ωB97M-V/SMD//B3LYP-D4 predicts that the aqueous cleavage of the Ga-As bond of Ga(OH)2(H2O)-AsH2 (a cluster model of GaAs) by H3PO4 (6 further explicit waters, etchant at 1 mol/L, a path on which the metal first binds the new group) (remark: this method missed its lab check; the vibrations don't confirm a saddle; includes the metal's uptake of water; the metal may hold too few waters) has a ΔEel of the Ga–As bond-breaking transition state TS3 vs. separated reactants of -82.0 kJ/mol.